According to r2SCAN+rVV10, I4/mmm Gd2BiO2(001) on Pnma SrCaGe(001) (remark: this method failed a lab check: work of separation) has a work of interfacial separation of 1.51 J m⁻². At the r2SCAN+rVV10 level, AuSn₄(001) [Ccce] grown on Sr₂Ru₃O₁₀(100) [C2/m] shows a work of interfacial separation of 1.84 J m⁻², a d_min (film–substrate) of 2.04 Å and a Φ(film) − Φ(substrate) of 0.27 eV. At the r2SCAN+rVV10 level, Ni₃Ge(100) [Pm3̄m] grown on Cu₂CdGeSe₄(001) [I4̄2m] (remark: this method failed a lab check: work of separation) shows a work of interfacial separation of 2.86 J m⁻². According to r2SCAN+rVV10, WSi₂(110) [I4/mmm] grown on PbTi₃O₇(001) [P2₁/m] (remark: this method failed a lab check: work of separation) has a work of interfacial separation of 1.44 J m⁻². At the r2SCAN+rVV10 level, V₂AlC(0001) [P6₃/mmc] grown on Y₃TaO₇(110) [C222₁] (remark: this method failed a lab check: work of separation) shows a work of interfacial separation of 2.52 J m⁻². According to r2SCAN+rVV10, TlBiTe₂(101̄4) [R3̄m] grown on K₂PdCl₆(110) [Fm3̄m] has a work of interfacial separation of 0.27 J m⁻², a d_min (film–substrate) of 2.91 Å and a potential step due to the interface dipole of -1.42 eV. At the r2SCAN+rVV10 level, LaPb₃(100) [Pm3̄m] grown on Zr₃GeO₈(001) [I4̄2m] (remark: this method failed a lab check: work of separation) shows a work of interfacial separation of 2.06 J m⁻². At the r2SCAN+rVV10 level, W₂C(101) [Pbcn] grown on HfO₂(111) [Fm3̄m] (remark: this method failed a lab check: work of separation) shows a work of interfacial separation of 1.95 J m⁻². At the r2SCAN+rVV10 level, Cu₂MgSiS₄(010) [Pmn2₁] grown on Bi₂Te₃(0001) [R3̄m] shows a work of interfacial separation of 0.26 J m⁻², a d_min (film–substrate) of 3.51 Å and a potential step due to the interface dipole of 0.02 eV. According to r2SCAN+rVV10, Cu₃Sn(001) [Pmmn] grown on V₃B₂(201) [P4/mbm] has a work of interfacial separation of 3.23 J m⁻², a d_min (film–substrate) of 2.15 Å and a Φ(film) − Φ(substrate) of -0.01 eV. At the r2SCAN+rVV10 level, P213 RhSi(100) on I23 Bi12SiO20(100) (remark: this method failed a lab check: work of separation) shows a work of interfacial separation of 1.30 J m⁻². According to r2SCAN+rVV10, Pd(001) on BaWO4(001) (scheelite structure) (remark: this method failed a lab check: a work of adhesion's change between two substrates) has a work of separation (WoS) of 0.79 J m⁻², a Wad (capped at 2γ_metal) of 0.79 J m⁻² and a θc of 129 °. According to r2SCAN+rVV10, Au(001) on PbF2(111) (fluorite structure) (remark: this method failed a lab check: a work of adhesion's change between two substrates) has a work of separation (WoS) of 0.60 J m⁻², a Wad (capped at 2γ_metal) of 0.60 J m⁻² and a θc of 125 °. According to r2SCAN+rVV10, TaB₂(0001) [P6/mmm] grown on V₂O₅(001) [P2₁/m] (remark: this method failed a lab check: work of separation) has a work of interfacial separation of 3.57 J m⁻². According to r2SCAN+rVV10, AgAlS₂(101) [I4̄2d] grown on CrN(100) [Fm3̄m] has a work of interfacial separation of 1.38 J m⁻², a d_min (film–substrate) of 1.89 Å and a potential step due to the interface dipole of 1.42 eV. At the r2SCAN+rVV10 level, MgF₂(100) [P4₂/mnm] grown on InI(010) [Cmcm] shows a work of interfacial separation of 0.18 J m⁻², a d_min (film–substrate) of 2.93 Å and a potential step due to the interface dipole of -0.14 eV. According to r2SCAN+rVV10, Al(111) on top of Ta₂O₅(100) (remark: this method failed its lab check) has a work of separation (WoS) of 0.85 J m⁻², a Wad (capped at 2γ_metal) of 0.85 J m⁻² and a θc of 100 °. According to r2SCAN+rVV10, Mn₂Au(001) [I4/mmm] grown on BiGaO₃(001) [Pcca] (remark: this method failed a lab check: work of separation) has a work of interfacial separation of 1.91 J m⁻². According to r2SCAN+rVV10, BaZnF₄(110) [Cmc2₁] grown on Nb₂O₅(100) [C2/c] has a work of interfacial separation of 1.03 J m⁻², a d_min (film–substrate) of 1.97 Å and a potential step due to the interface dipole of -0.86 eV. According to r2SCAN+rVV10, P63/mmc Ti2GaN(0001) on I-42m Zr3GeO8(101) (remark: this method failed a lab check: work of separation) has a work of interfacial separation of 3.01 J m⁻². At the r2SCAN+rVV10 level, Ag(111) on top of LaGaO₃(120) (remark: this method failed a lab check: a work of adhesion's change between two substrates) shows a work of separation (WoS) of 0.79 J m⁻², a Wad (capped at 2γ_metal) of 0.79 J m⁻² and a θc of 111 °. At the r2SCAN+rVV10 level, LaMg₂(110) [Fd3̄m] grown on Bi₄Ge₃O₁₂(110) [I4̄3d] (remark: this method failed a lab check: work of separation) shows a work of interfacial separation of 3.83 J m⁻². At the r2SCAN+rVV10 level, Sc₂O₃(110) [Ia3̄] grown on Ca₃SnO(110) [Pm3̄m] shows a work of interfacial separation of 1.21 J m⁻², a d_min (film–substrate) of 2.19 Å and a potential step due to the interface dipole of -0.22 eV. At the r2SCAN+rVV10 level, Fe(110) on top of Ti₂N(101) (remark: this method failed its lab check) shows a work of separation (WoS) of 3.25 J m⁻², a Wad (capped at 2γ_metal) of 3.25 J m⁻² and a θc of 82 °. At the r2SCAN+rVV10 level, GeO₂(101̄0) [P3₁21] grown on WSe₂(0001) [P6₃/mmc] shows a work of interfacial separation of 0.26 J m⁻², a d_min (film–substrate) of 3.06 Å and a potential step due to the interface dipole of 0.31 eV. At the r2SCAN+rVV10 level, BaTiO₃(112̄0) [R3m] grown on BaAu₂O₄(110) [I4₁/a] shows a work of interfacial separation of 1.29 J m⁻², a d_min (film–substrate) of 1.97 Å and a potential step due to the interface dipole of 0.24 eV. At the r2SCAN+rVV10 level, V₅Si₃(110) [I4/mcm] grown on Ag(110) [Fm3̄m] shows a work of interfacial separation of 2.48 J m⁻², a d_min (film–substrate) of 2.47 Å and a Φ(film) − Φ(substrate) of -0.14 eV. At the r2SCAN+rVV10 level, Pt₃Sn(111) on top of NiSi₂(110) (remark: this method failed its lab check) shows a work of separation (WoS) of 2.83 J m⁻² and a Wad (capped at 2γ_metal) of 2.83 J m⁻². At the r2SCAN+rVV10 level, GaN(110) [F4̄3m] grown on La₂O₃(110) [Ia3̄] shows a work of interfacial separation of 1.29 J m⁻², a d_min (film–substrate) of 1.89 Å and a potential step due to the interface dipole of 2.44 eV. According to r2SCAN+rVV10, P63/mmc Er(10-11) on Pm-3m KHgF3(110) (remark: this method failed a lab check: work of separation) has a work of interfacial separation of 5.55 J m⁻². At the r2SCAN+rVV10 level, CdSe(101̄0) [P6₃mc] grown on Ge₂Sb₂Te₅(0001) [P3̄m1] shows a work of interfacial separation of 0.32 J m⁻², a d_min (film–substrate) of 3.20 Å and a potential step due to the interface dipole of 0.63 eV. According to r2SCAN+rVV10, Ta(110) [Im3̄m] grown on TiW(110) [Fd3̄m] [bcc (110)] has a work of interfacial separation of 5.70 J m⁻², a d_min (film–substrate) of 2.80 Å and a Φ(film) − Φ(substrate) of 0.45 eV.